DFT results

## sublimation 1/2 Pb2(hmds)2(OiPr)2(s) → PbC9H25NOSi2(g), molecular crystal, space group P-1, 1 formula unit per primitive cell
rev-vdW-DF2 results
remark: this method missed its lab check on differences between like compounds; probably too high, as the crystal has no thermal expansion or disorder
molar entropy of sublimation at T = 298 K and p = 1 bar: 244 J/(mol K)

## solid Cr(C2HF2N)(CO)5 (C2HF2N has SMILES [C-]#[N+]C(F)F), molecular crystal, space group P-1, 2 formula units per primitive cell
rev-vdW-DF2 results
remark: this method missed its lab check on differences between like compounds; probably too high, as the crystal has no thermal expansion or disorder; a very soft mode may overstate the entropy and pressure
molar entropy of sublimation at T = 298 K and p = 1 bar: 269 J/(mol K)